compound & space group & case & method & remark & conduction-band effective mass [m_0] \\
\hline
Al4P3As & R3m & -0.5% uniaxial strain along [11-20] & WC & doubtful & 0.32 \\
Sc2InGa2N5 & R-3m & - & LAK & - & 0.51 \\
CaH$_{12}$O$_6$Cl$_2$ & P321 & - & LDA & - & 0.44 \\
TaVO$_5$ & Pmn2$_1$ & cell parameters taken from TaNbO$_5$ & SCAN & - & 6.95 \\
PbMgSe2 & P3m1 & - & LDA & - & 0.40 \\
CuInBr$_4$ & C2/m & - & PBE+D3(BJ) & - & 0.39 \\
NiSnV2O8 & C2/m & - & GGA-PBE & doubtful & 6.29 \\
elpasolite Rb$_2$KScF$_6$ & Fm$\bar{3}$m & - & r²SCAN & - & 0.53 \\
ScInAl2O6 & R3 & - & GGA-PBE & - & 0.40 \\
NaBaHfBiO$_6$ & F$\bar{4}$3m & -2.25% [110] uniaxial strain, lateral dimensions fixed & r²SCAN & doubtful & 0.36 \\
SnSSe & Cc & - & GGA-PBEsol & - & 0.22 \\
CdMg$_3$S$_3$Te & P3m1 & (0001) plane strained biaxially by +1% & LDA & - & 0.18 \\